Computed values

formula  case  functional  remark  elastic tensor component C$_{44}$ [GPa]  elastic tensor component C$_{55}$ [GPa]  elastic tensor component C$_{66}$ [GPa]
Pca2₁ ZrO$_2$ with Mg on 6.25% and Nb on 12.5% of the cation sites  stress-free, one quasi-random Zr26Nb4Mg2O64 cell, single domain, axis 1 the long one and 3 along the polarization as counted from fluorite  HSE06  not checked against measurements  81  66  108
Pca21-phase Hf$_{0.5}$Zr$_{0.5}$O$_2$ doped with 6.25% Gd and 3.12% Si (cation-site basis) and containing 1.56% compensating O vacancies (O-site basis)  stress-free, one quasi-random Zr15Hf14Gd2SiO63 cell, single domain, axis 1 the long one and 3 along the polarization as counted from fluorite  r2SCAN  not checked against measurements  72  65  103